Simulation summary

Task: estimate the DFT-PBEsol result for PbTe₃ (space group P4/nmm, #129).
Answer: calculated band-gap energy 0.0 eV